Simulation summary

## Mo(PhMe)2/purge/NH3/purge recipe for thermal ALD of Mo on Mo(110), doses: 10 Pa for 2 s then 100 Pa for 10 s, with 5 s purges
a mean-field microkinetic model on r2SCAN+rVV10//rev-vdW-DF2 (worse than guessing on published processes) results
remark: this model missed its lab check; the model has no sink for the precursor's carbon, so any that stays limits growth; no growth of Mo, with solid MoC favoured; that may be false, as this functional puts deposition too far uphill; not yet steady
net growth per cycle (GPC) of Mo at 200 °C: 0.00 atoms/nm²

## thermal ALD of Mo3Si on Si-terminated Mo3Si(110) from MoOCl4, then SiCl4, then H2, doses: 10 Pa for 2 s then 100 Pa for 10 s then 100 Pa for 10 s, with 5 s purges
a mean-field microkinetic model on optB88-vdW//rev-vdW-DF2 (worse than guessing on published processes) results
remark: this model missed its lab check; saturation is unsure, as dense layers rebuild the surface; etching, with solid SiO2 favoured; that may be false, as this functional puts deposition too far uphill
net growth per cycle (GPC) of Mo at 100 °C: -0.25 atoms/nm²
net growth per cycle (GPC) of Si at 100 °C: -0.083 atoms/nm²

## thermal ALD of MoSi2 on Si-terminated tetragonal MoSi2(112) from MoH2Cp2, then SiCl4, then H2, doses: 10 Pa for 2 s then 100 Pa for 10 s then 100 Pa for 10 s, with 5 s purges
a mean-field microkinetic model on optB88-vdW//rev-vdW-DF2 (worse than guessing on published processes) results
remark: this model missed its lab check; growth from the precursor alone may be false; the model has no sink for the precursor's carbon, so any that stays limits growth; no growth of MoSi2; that may be false, as this functional puts deposition too far uphill
net growth per cycle (GPC) of Mo at 100 °C: 0.00 atoms/nm²
net growth per cycle (GPC) of Si at 100 °C: 0.00 atoms/nm²